When a neutral Au-on-Ga antisite defect in GaCu2Au6 (C2/m, no. 12) (supercell of 36 atoms) is calculated with DFT-PBEsol, the density of states N(E) averaged over approximately E_F ± 0.4 eV is 0.286 states/eV per atom.
When a Hf-on-Sc substitution (next to 5 Sb and 1 Te) in Sc4Sb3Te (Cmmm, no. 65) (1 of 16 replaced) is calculated with r2SCAN+SOC, the density of states N(E) averaged over approximately E_F ± 0.4 eV is 0.385 states/eV per atom.
We ran DFT-r2SCAN on a neutral La vacancy in La2AsSe (I41/amd) (32-atom cell) and found that its density of states N(E) averaged over approximately E_F ± 0.4 eV is 0.317 states/eV per atom.
We ran r2SCAN+SOC on Cu8Au2Ge (C2/m, no. 12) and found that its density of states N(E) averaged over approximately E_F ± 0.4 eV is 0.307 states/eV per atom.
When Bi substituting for Si (next to 1 Mo, 5 Si, 2 V and 2 W) in V2WMoSi8 (P2/m) (1 in 16) is calculated with r2SCAN+SOC, the density of states N(E) averaged over approximately E_F ± 0.4 eV is 0.293 states/eV per atom.
We ran optB88-vdW on a Se-on-As substitution (next to 1 As and 5 In) in ordered In0.5Ga0.5As (Amm2, no. 38) (1 of 24 replaced) and found that its density of states N(E) averaged over approximately E_F ± 0.4 eV is 0.342 states/eV per atom.
We ran DFT-HSE06 on Ni3Co2Mo2Si8 (R3m, no. 160) and found that its density of states N(E) averaged over approximately E_F ± 0.4 eV is 0.310 states/eV per atom.
When Ta substituting for Zr (12-fold site) in Zr6SiSb2 (P31m) (1 in 18) is calculated with DFT-PBEsol, the density of states N(E) averaged over approximately E_F ± 0.4 eV is 0.720 states/eV per atom.
We ran DFT-r2SCAN on a neutral missing Cr atom in CrZr2LaN4 (P2_1/m, no. 11) (supercell of 32 atoms) and found that its density of states N(E) averaged over approximately E_F ± 0.4 eV is 0.416 states/eV per atom.
We ran DFT-r2SCAN on In2FeY6 (P-62m, no. 189) and found that its density of states N(E) averaged over approximately E_F ± 0.4 eV is 0.820 states/eV per atom, its spin polarization near E_F is 25.76 % and its maximum site-projected spin moment is 2.681 μB.
We ran OFR2 on a Li-on-Mg substitution in CuAu3Mg (C2/c, no. 15) (1 of 6 replaced) and found that its density of states N(E) averaged over approximately E_F ± 0.4 eV is 0.291 states/eV per atom.
When a neutral C interstitial defect in Co4Fe3 (I4/mmm, no. 139) (supercell of 35 atoms) is calculated with r2SCAN+rVV10, the density of states N(E) averaged over approximately E_F ± 0.4 eV is 0.445 states/eV per atom, the spin polarization near E_F is -36.02 %, the total spin moment m_s of the cell is 78.16 μB and the maximum site-projected spin moment is 3.060 μB.
We ran DFT-PBEsol on a N-on-B substitution in Rh5Sc2B2Si (P4/mbm, no. 127) (1 of 8 replaced) and found that its density of states N(E) averaged over approximately E_F ± 0.4 eV is 0.325 states/eV per atom.
When a neutral O interstitial defect in Bi5Sn2Ba4 (P-1, no. 2) (supercell of 33 atoms) is calculated with BLYP, the density of states N(E) averaged over approximately E_F ± 0.4 eV is 0.460 states/eV per atom.
When a neutral Cr-on-P antisite (9-fold site) in UCr6P4 (P-6m2) (33-atom cell) is calculated with rVV10, the density of states N(E) averaged over approximately E_F ± 0.4 eV is 1.158 states/eV per atom.
We ran DFT-PBEsol on a Bi-on-Ti substitution (site 2 of 5) in Al2V3Ti5N6 (P3m1, no. 156) (with 20% bismuth) and found that its density of states N(E) averaged over approximately E_F ± 0.4 eV is 0.431 states/eV per atom.